- corundum (Al2O3), O vacancy adjacent to C on the O site, charge +1, spin 1/2, about C1 symmetry, nucleus: Al with 5 O at 1.84 to 2.06 Å and 1 C at 2.08 Å, 2.08 Å from the atom with the most spin: DD-PBE0 on HSE06 geometries (remark: the isotropic part lacks core polarization) a_iso(²⁷Al) 78.3 MHz, b(²⁷Al) = (A∥ − A_iso)/2 8.33 MHz
- anatase TiO2 (I41/amd), O vacancy adjacent to Al on the Ti site, charge +2, spin 1/2, about C1 symmetry, nucleus: Al with 5 O at 1.77 to 1.86 Å, part of the defect, 5.69 Å from the atom with the most spin: r2SCAN on HSE06 geometries (remark: the defect's images may have set the spin's place; the isotropic part lacks core polarization) a_iso(²⁷Al) -0.19 MHz, b(²⁷Al) = (A∥ − A_iso)/2 0.08 MHz
- wurtzite AlN, N vacancy adjacent to O on the N site, charge -1, spin 1/2, about Cs symmetry, nucleus: Al with 2 N at 2.01 to 2.02 Å and 1 Al at 2.61 Å, with the most spin: HSE06 (remark: the isotropic part lacks core polarization) a_iso(²⁷Al) -0.48 MHz, b(²⁷Al) = (A∥ − A_iso)/2 17.2 MHz
- alpha-quartz SiO2 (P3221), C on the Si site adjacent to Al on the Si site, charge +1, spin 1, about C1 symmetry, nucleus: Al with 4 O at 1.68 to 1.81 Å, part of the defect, 3.56 Å from the atom with the most spin: PBEsol on HSE06 geometries (remark: the isotropic part lacks core polarization) a_iso(²⁷Al) -10.9 MHz, b(²⁷Al) = (A∥ − A_iso)/2 -0.23 MHz